Calculated properties

Crystal & Space group & System & Method & Remark & Result \\
\hline
CdPbHg6Se8 & Pm & - & vdW-DF2 & doubtful: it includes the strain energy of another functional's geometry & E_form -0.2 eV atom⁻¹ \\
SnMnTl2Cl6 (11-20) surface & R-3 & 11.1 Å thick layer & DFT-LDA & not the ground state & calculated bandgap 1.6 eV \\